r2SCAN+rVV10 predicts that α-PbO₂-structured TiO₂ with 1 Er_Ti and 1 Ta_Ti substitutions in 16 formula units (most stable of the configurations tested, unstressed) (remark: this method missed its lab check; the rutile cell can't hold a distortion that may lower it; these methods wrongly put other TiO2 phases below rutile; the α-PbO2-type cell's phonons weren't tested) has an E_rel (rutile reference) of -49.3 meV per formula unit. DD-PBE0 on HSE06 geometries predicts that the H interstitial adjacent to Ge incorporated on the Al sublattice (Hᵢ–Ge_Al) in AlN (q = -1, S = 1/2, approximate Cs symmetry) (remark: this charge is never the stable one) has a net spin magnetization summed over all Al sites of 0.11 electrons, a net spin magnetization summed over all Ge sites of 0.30 electrons, a net spin magnetization summed over all H sites of 0.01 electrons and a net spin magnetization summed over all N sites of 0.59 electrons.